DFT results

Compound, Symmetry, Case, Method, Remark, Result
monoclinic ZrO2, -, "diffusion of oxygen-site nitrogen via oxygen vacancies, 1+ charge state", DFT-r2SCAN, this method missed its lab check, hopping barrier within the (1 0 0) plane 2.10 eV
diamond-cubic Si, -, "diffusion of silicon-site aluminum via silicon vacancies, 1- charge state", DFT-r2SCAN, "In r2SCAN, at the lowest form, the triplet lies only +0.06 eV from the closed shell before it relaxes, and it has a path only in the smaller cell; this method missed its lab check", 3D migration barrier 1.56 eV
wurtzite-stannite HgCu2SiS4, -, "vacancy-mediated copper self-diffusion, ion charge: 1, path: the easiest", r2SCAN on a learned potential's paths, -, E_m 0.76 eV
bixbyite Y2O3, -, "zinc hopping between interstitial positions, 2+ charge state", DFT-HSE06, -, 3D migration barrier 0.81 eV
zincblende GaAs, -, "chlorine hopping between interstitial positions, 1+ charge state", DFT-HSE06, not checked against measurements, 3D migration barrier 1.22 eV
zincblende ZnSe, -, "phosphorus hopping between interstitial positions, 1+ charge state", RPA+ on r2SCAN's orbitals, "r2SCAN's gap at that k-point is only 0.15 eV in one structure, and the RPA is unsure at small gaps; this method missed its lab check", 3D migration barrier 0.84 eV
scheelite VScO4, -, "vacancy-mediated scandium self-diffusion, ion charge: 3, path: the easiest", r2SCAN on a learned potential's paths, -, E_m 2.64 eV
wurtzite GaN, -, "potassium hopping between interstitial positions, 1+ charge state", DFT-HSE06, -, barrier to migration along the (0 0 1) plane 0.52 eV
ZrSiO4, I41/amd, "Cu migration by the interstitial mechanism, zircon-type, charge +2, unpaired electrons: 1", DFT-HSE06, -, migration energy barrier along the [0 0 1] direction 0.31 eV
SiGe, F-43m, "Sb migration by the interstitial mechanism, ordered zinc-blende, charge -1", DFT-r2SCAN, -, barrier to migration along the (1 -1 -1) plane 0.89 eV; upper-bound migration barrier for 3D percolation 0.89 eV
zincblende AlAs, -, "diffusion of arsenic-site sulfur via arsenic vacancies, 2+ charge state", DFT-HSE06, "The guest and the vacancy have formal charges of one sign, so they may repel, and be kept together only by the definition; this method missed its lab check", 3D migration barrier 2.32 eV
Mn2Ba2OSe2F2, "I4/mmm, #139", "fluorine hopping between interstitial positions, ion charge: -1, path: the easiest", HSE06 on a learned potential's paths, -, E_m 0.31 eV